At the r2SCAN+rVV10 level, Ag$_3$TcI$_2$Cl$_6$ [C2/m] shows a quadrupole coupling size (I) of 628 MHz and a highest NQR line (I) of 178 MHz.

At the r2SCAN meta-GGA level, Ca$_3$Ni$_6$Zn$_2$ [Im$\bar{3}$m] shows a quadrupole coupling size (Ni) of 8.57 MHz, a highest NQR line (Ni) of 4.43 MHz, a field gradient Vzz (Zn) of 9.23 ×10²¹ V/m², a field gradient's asymmetry (Zn) of 0.00, a quadrupole coupling size (Zn) of 27.2 MHz and a highest NQR line (Zn) of 8.17 MHz.

At the r2SCAN+U level, Sr$_4$MnTi$_3$O$_{12}$ [Im$\bar{3}$m] shows a quadrupole coupling size (Mn) of 0.059 MHz, a highest NQR line (Mn) of 0.018 MHz, a field gradient Vzz (Ti) of 2.93 ×10²¹ V/m², a field gradient's asymmetry (Ti) of 0.00, a quadrupole coupling size (Ti) of 17.5 MHz and a highest NQR line (Ti) of 3.74 MHz.

According to r2SCAN+rVV10, CsHgAsSe$_3$ [P2$_1$/c] has a quadrupole coupling size (As) of 120 MHz and a highest NQR line (As) of 60.0 MHz.

According to r2SCAN+rVV10, Na2BaS2 [P-3m1] has a quadrupole coupling size (Ba) of 4.40 MHz, a highest NQR line (Ba) of 2.20 MHz, a field gradient Vzz (S) of 0.167 ×10²¹ V/m², a field gradient's asymmetry (S) of 0.00, a quadrupole coupling size (S) of 0.280 MHz and a highest NQR line (S) of 0.140 MHz.

At the r2SCAN+rVV10 level, Fr3IBr2 [P-3m1] shows a quadrupole coupling size (Br) of 3.64 MHz and a highest NQR line (Br) of 1.82 MHz.

At the r2SCAN meta-GGA level, CuAg14In [Amm2] shows a quadrupole coupling size (In) of 24.1 MHz and a highest NQR line (In) of 3.92 MHz.

According to r2SCAN meta-GGA, MnCo$_5$Ga$_2$ [I4/mmm] has a quadrupole coupling size (Ga) of 10.5 MHz and a highest NQR line (Ga) of 5.24 MHz.

At the r2SCAN meta-GGA level, CaScHfIr$_2$ [I$\bar{4}$m2] shows a quadrupole coupling size (Sc) of 12.8 MHz, a highest NQR line (Sc) of 2.75 MHz, a field gradient Vzz (Hf) of 11.4 ×10²¹ V/m², a field gradient's asymmetry (Hf) of 0.00, a quadrupole coupling size (Hf) of 929 MHz and a highest NQR line (Hf) of 199 MHz.

According to r2SCAN meta-GGA, NaCaTaO$_4$ [Cmcm] has a quadrupole coupling size (Ca) of 2.02 MHz, a highest NQR line (Ca) of 0.395 MHz, a field gradient Vzz (Ta) of -6.69 ×10²¹ V/m², a field gradient's asymmetry (Ta) of 0.88, a quadrupole coupling size (Ta) of 513 MHz and a highest NQR line (Ta) of 101 MHz.

At the r2SCAN+rVV10 level, anti-Ruddlesden–Popper Ba$_4$As$_2$O shows a quadrupole coupling size (O) of 3.28 MHz and a highest NQR line (O) of 0.983 MHz.

At the r2SCAN+rVV10 level, MgTc2O8 [P-3m1] shows a quadrupole coupling size (Tc) of 3.24 MHz and a highest NQR line (Tc) of 0.541 MHz.